First-principles data

At the r2SCAN level, a Se-on-Cl substitution (4-fold site) in ordered Rb<sub>0.5</sub>Li<sub>0.5</sub>Cl [Cmcm] (on 1 of 24 sublattice sites) shows a net spin moment of the cell of 1 μB and a largest spin moment on one atom of 0.607 μB.